Simulation summary

At the DFT-r2SCAN level, La2TaPt4Ge3 in P-4m2 shows a free-carrier plasma frequency of 3.06 eV, a vF,rms of 3.12 ×10⁵ m/s, an electrical resistivity times electron MFP of 18.0 ×10⁻¹⁶ Ω m², a lowest plasma frequency ωp of 2.37 eV, a highest plasma frequency ωp in any direction of 3.35 eV and an electrical resistivity times electron mean free path (ρ·λ) for transport along the best axis of 15.6 ×10⁻¹⁶ Ω m². At the DFT-r2SCAN level, CrRh5Cu2 in I4/mmm shows an ε1 at 633 nm of -21 and an imaginary permittivity ε″ at 633 nm of 33. At the DFT-HSE06 level, BaAuAs2 in Cmcm shows a calculated SOC-corrected band gap of 0.00 eV. According to DFT-r2SCAN, Ag6ZnSb in P-1 has a calculated energy band gap of 0.0 eV. At the r²SCAN + SOC level, KAgBe2F6 in C2/c shows a magnitude of the valence-band spin splitting of 0.00 meV, a VB spin-splitting coefficient α of 0.00 eV Å, a spin-orbit-induced spin splitting in the conduction band of 0.00 meV and a k-linear conduction-band spin-splitting coefficient of 0.00 eV Å. At the DFT-HSE06 level, BaCo2V2O8 in I4_1/acd shows a calculated energy band gap of 3.8 eV. According to DFT-r2SCAN, Mg4In5Bi in Pmmm (remark: elastically unstable) has an elastic constant C11 of 65.5 GPa, an elastic constant C12 of 32.2 GPa, an elastic constant C13 of 39.8 GPa, an elastic constant C22 of 66.7 GPa, an elastic constant C23 of 35.7 GPa and an elastic constant C33 of 59.6 GPa. According to r²SCAN+U shifted to the HSE06 gap, Mn2SiF8 in C2/m has a refractive index for 589 nm light polarised parallel to the b-axis of 1.47, a refractive index at 589 nm for light polarized at 40° to a of 1.49 and a refractive index (589 nm, 23° from c) of 1.49. At the DFT-r2SCAN level, SrCu5In in I-4m2 shows a Sr 4d contribution to N(EF) in states per eV per Sr atom of 0.59, a Cu 3d contribution to N(EF) in states per eV per Cu atom of 0.081, an In 5s contribution to N(EF) in states per eV per In atom of 0.073 and an In 5p contribution to N(EF) in states per eV per In atom of 0.42. According to DFT-r2SCAN, Li3YNp2Se6 in C2/m has a depth of the other spin channel's band edge below the valence band maximum of 1.54 eV and an energy of the other spin channel's band edge above the conduction band minimum of 0.41 eV. At the DFT-r2SCAN level, Sc2TaCo5B2 in P4/mbm shows a NN Co–B separation of 2.09 angstrom, a NN Ta–Co separation of 2.56 angstrom and a NN Sc–B separation of 2.58 angstrom. According to DFT-r2SCAN, Nb3Mo2Ru in Cmmm has a per-atom electron population of the occupied Nb(4d) states of 4.1, a niobium 4d band centre (filled states only, Fermi level at zero) of -2.55 eV, a per-atom electron population of the occupied Mo(4d) states of 5.3, a molybdenum 4d band centre (filled states only, Fermi level at zero) of -2.22 eV, a per-atom electron population of the occupied Ru(4d) states of 7.2 and a ruthenium 4d band centre (filled states only, Fermi level at zero) of -2.97 eV. At the r²SCAN+U level, Cu3Ni(OH)6Br2 in R-3m shows a mean atomic volume of 11 A^3/atom. According to DFT-r2SCAN, CuSn(PO4)2 in P2_1/m has an elastic constant C44 of 45.5 GPa, an elastic constant C55 of 38.6 GPa, an elastic constant C66 of 20.5 GPa, an elastic constant C15 of 5.4 GPa, an elastic constant C25 of 6.2 GPa and an elastic constant C35 of 20.0 GPa. According to DFT-r2SCAN, La3Si2O7Cl3 in P2_1 has an average volume of lanthanum atoms by Bader partitioning of 18.8 Å3, an average volume of silicon atoms by Bader partitioning of 2.8 Å3, an average volume of oxygen atoms by Bader partitioning of 14.9 Å3 and an average volume of chlorine atoms by Bader partitioning of 26.3 Å3. At the r²SCAN+U level, Sr2La6Cu7FeO20 in Pm shows a NN Cu–O separation of 1.87 angstrom, a NN Fe–O separation of 1.94 angstrom, a NN La–O separation of 2.47 angstrom and a NN Sr–O separation of 2.58 angstrom. According to r²SCAN+rVV10, Tl2PbPaBr8 in P2/m has a per-atom electron population of the occupied Tl(6s) states of 2.0, an occupied Tl 6s band center relative to the valence band maximum of -4.70 eV, a per-atom electron population of the occupied Tl(6p) states of 0.8, a per-atom electron population of the occupied Pb(6s) states of 2.0, an occupied Pb 6s band center relative to the valence band maximum of -8.01 eV and a per-atom electron population of the occupied Pb(6p) states of 1.3. According to r²SCAN + SOC, Ag5AuF4 in Cm has a magnitude of the valence-band spin splitting of 24 meV, a spin-orbit-induced spin splitting in the conduction band of 12 meV and a k-linear conduction-band spin-splitting coefficient of 0.23 eV Å. At the r²SCAN shifted to the HSE06 gap + SOC level, AgBi5Nb4O18 in Cm shows a refractive index in the long-wavelength limit of 2.34, an ε∞ of 5.50, a real part of the complex refractive index at 589 nm of 2.43, a long-wavelength birefringence of 0.040, a 589 nm birefringence of 0.043 and an Abbe's number of 21. According to DFT-r2SCAN, Y3Co2Pd in P4/mmm has an elastic constant C11 of 154 GPa, an elastic constant C12 of 48.1 GPa, an elastic constant C13 of 46.9 GPa, an elastic constant C33 of 154 GPa, an elastic constant C44 of 39.7 GPa and an elastic constant C66 of 46.8 GPa. At the DFT-r2SCAN level, Mg3PtAu2Ga3 in P-62m shows a Pt 5d contribution to N(EF) in states per eV per Pt atom of 0.26, an Au 5d contribution to N(EF) in states per eV per Au atom of 0.074, a Ga 4s contribution to N(EF) in states per eV per Ga atom of 0.096 and a Ga 4p contribution to N(EF) in states per eV per Ga atom of 0.57. At the DFT-r2SCAN level, FeNiRh6 in P4/mmm shows a net magnetic moment μ of 0.9 μ_B/atom. At the DFT-r2SCAN level, V2CAs MAX phase shows a bulk elastic modulus of 216 GPa. At the DFT-r2SCAN level, WFe3 in Immm shows a net magnetic moment μ of 1.5 μ_B/atom.